Simulation summary

When Fe2GaB2 in Cmmm, orthorhombic is calculated with PBEsol+DMFT, the largest lasting moment of a d shell in the paramagnet is 0.750 μB, the largest instantaneous moment of a d shell is 1.823 μB and the mass enhancement of the quasiparticles is 2.188.
When the B_N defect (next to 2 Ti and 4 V) in Zr2Ti3V3N4 in Pm, monoclinic (1-in-8 replacement) is calculated with PBEsol, the density of states within about 0.4 eV of the Fermi level is 0.624 states/eV per atom.
When a (100) surface slab of Ta2WB2 (thickness ≈ 12 Å, indices referred to the ordered cell, Ti substituted for the outermost Ta) is calculated with HSE06, the calculated band gap is 0.0 eV.
When LuPt5As in P4/mmm is calculated with AM05, the density of states within about 0.4 eV of the Fermi level is 0.264 states/eV per atom.
When CuAl2AsSe2 in I-4m2, tetragonal is calculated with PBEsol, the elastic constant C13 is 58.35 GPa, the elastic constant C33 is 99.45 GPa, the elastic constant C44 is 41.04 GPa, the Poisson's ratio (Hill average) is 0.310, the longitudinal speed of sound in a polycrystal is 5.089 km/s and the transverse speed of sound in a polycrystal is 2.671 km/s.
When Re substituting for Zn in spinel ZnGa2O4 in Fd-3m (1 in 4) is calculated with PBEsol, the substitution energy is 7.0 eV.
When Ag7CuAu in Cm is calculated with EAM (force field), the volume is 17 Å³/atom.
When an atomically thin sheet of SbAt3 in R-3, rhombohedral (1-layer slab) is calculated with optB88-vdW, the electron effective mass is 0.28 m_e.
We ran LAK on scheelite ScVO4 (remark: doubtful) and found that its electron effective mass is 3.63 m_e.
We ran BEEF-vdW on the Mg_In defect in LaAuZn2In in I-4m2, tetragonal (1-in-5 replacement) and found that its density of states within about 0.4 eV of the Fermi level is 0.683 states/eV per atom.
We ran HSE06 on the Cd_Mn defect in Sr3MnN3 in Cmcm, orthorhombic (1-in-4 replacement) and found that its net spin moment of the cell is 3 μB and its largest spin moment on one atom is 1.842 μB.
We ran PET-OMAD-S (machine-learned potential) on the Va_Pt⁰ defect (next to 6 Pt and 6 Rh) in Rh3Pt5 in C2, monoclinic (in the platinum-rich limit, using a cell of 32 atoms) and found that its formation energy is 1.5 eV.
We ran HSE06 on Hf2Au3 in I4/mmm, tetragonal (remark: doubtful: it includes the strain energy of another functional's geometry) and found that its formation energy is -0.5 eV/atom.
When C substituting for B (site 6 of 8) in Fe5Co3B8 in Pmm2 (12.5% C) is calculated with BEEF-vdW, the density of states within about 0.4 eV of the Fermi level is 0.658 states/eV per atom, the spin polarisation near the Fermi level is -25.17 %, the net spin moment of the cell is 3.706 μB and the largest spin moment on one atom is 1.233 μB.
When Sr2SnBiO6 in Fm-3m, cubic is calculated with OFR2, the volume is 15 Å³/atom.
We ran OFR2 on Mo4Cr in I4/m and found that its calculated band gap is 0.0 eV.
When As substituting for Nb (8-fold site) in Nb5Si3 in P63/mcm (1 in 20) is calculated with r²SCAN+SOC, the density of states within about 0.4 eV of the Fermi level is 0.652 states/eV per atom.
We ran r²SCAN+SOC on the (11-20) surface of Sc3Zr in P-6m2 (8.1 Å film) and found that its work function is 3.2 eV.
When TaCo2Te3 in P21/m, monoclinic is calculated with r²SCAN+rVV10, the lattice constant a is 7.585 Å, the lattice constant b is 3.744 Å, the lattice constant c is 10.26 Å, the density is 8.209 g/cm³, the mean distance to the nearest neighbour is 2.562 Å and the β of the conventional cell is 108.8 °.
We ran LDA on Ti3Sn in Cmcm and found that its density of states within about 0.2 eV of the Fermi level is 0.985 states/eV per atom.
When InBi in P4/nmm, tetragonal is calculated with PBEsol, the density of states within about 0.4 eV of the Fermi level is 0.357 states/eV per atom.
We ran rVV10 on Pt2SSe2Te in Cm and found that its formation energy is -0.3 eV/atom.
When the (100) surface of In2BSb3 in I-4m2 (4.2 Å film) is calculated with SevenNet-l3i5 (machine-learned potential), the surface energy is 0.3 J/m2.
When the (100) surface of YMoO3 in Pnma, orthorhombic (11.8 Å thick film) is calculated with HSE12s (remark: not the ground state), the electron affinity is 2.5 eV.